DFT results

- Li3RhAl4 [I4/mmm]: r2SCAN ρλ product 14.9 10⁻¹⁶ Ω m², minimum ρλ over the transport axes 13.0 10⁻¹⁶ Ω m², resistivity × electron MFP, worst axis 20.7 10⁻¹⁶ Ω m², transport spin polarisation P_t (negative for minority spin) 0.00 %